DFT results

Compound	Symmetry	System	Functional	Result
cubic sodium tetraselenoantimonate	I-43m	+2.4% (001) biaxial strain	PBE+D3(BJ)	calculated direct band gap 0.871 eV
MnVP2	Pmn21	-3% uniaxial strain along [100]	PBEsol	density of electronic states g(E) within roughly 0.2 eV on either side of the Fermi level 0.805 states/eV per atom; strain energy per atom 7.252 meV/atom; tension-positive uniaxial stress -6.266 GPa